DFT results

- MoSSe, isolated sheet, -2% biaxial strain in its plane: PET-OMAD-S (machine-learned potential) lowest optical phonon at the zone centre (negative if imaginary) 203.8 cm⁻¹